Compound & System & Functional & Result \\
\hline
the reaction Mo(C6H6)2* → Mo(cyclo[CCHCHCHCHCH])(C6H6)* + H* on Mo(110) precovered with 4.6 O per nm² & 1.75 nm² cell & RPBE//rev-vdW-DF2 & transition-state energy relative to the adsorbed reactant 0.78 eV; change in transition-state energy from the clean surface, with both energies relative to the gas 0.30 eV \\
the reaction Ta(CH3O)2(NH)* → Ta(CH3OH)(CH3O)N* on N-terminated ε-TaN(10-11) & - & RPBE//rev-vdW-DF2 & transition-state energy relative to the adsorbed reactant 1.90 eV \\